First-principles data

crystal & system & method & remark & result \\
\hline
polar orthorhombic (Pca21) HfO₂ with Y on 12.5% of the cation sites and compensating vacancies on 3.12% of the O sites & single-domain (001) epitaxial film at 0% in-plane biaxial strain, single Hf₂₈Y₄O₆₂ SQS, 1 ∥ long axis, 3 ∥ polarization defined relative to the fluorite phase & DFT (r2SCAN) & not checked against measurements & elastic stiffness coefficient c11 (Voigt notation) 343 GPa; elastic stiffness coefficient c22 (Voigt notation) 381 GPa; elastic stiffness coefficient c33 (Voigt notation) 388 GPa; elastic stiffness coefficient c23 (Voigt notation) 131 GPa; elastic stiffness coefficient c13 (Voigt notation) 111 GPa; elastic stiffness coefficient c12 (Voigt notation) 140 GPa \\
Si & carbon-nickel pair (C_Si–Niᵢ), charge state 0, Cs symmetry & PBEsol at r2SCAN's lattice & further local modes may be missing & ⟨d(C–Si)⟩ (defect C, 4 neighbors, 64-site cell, 1 k-point) 1.998 angstrom \\